Calculated properties

With r2SCAN, we obtain for ZrFe3Co3Ga6 [P-1] a Zr 4d PDOS at EF (states/eV/Zr atom) of 0.93, a Fe 3d PDOS at EF (states/eV/Fe atom) of 0.71, a Co 3d PDOS at EF (states/eV/Co atom) of 0.65, a Ga 4s PDOS at EF (states/eV/Ga atom) of 0.035 and a Ga 4p PDOS at EF (states/eV/Ga atom) of 0.25.
With r2SCAN, we obtain for PdCo2Rb2S4 [C2/m] a magnetic ordering temperature in the mean-field approximation of 151 K, a Weiss constant θ of 147 K, a bandwidth of spin-wave excitations of 147 meV and a largest spin-wave velocity of 4.0 km s⁻¹.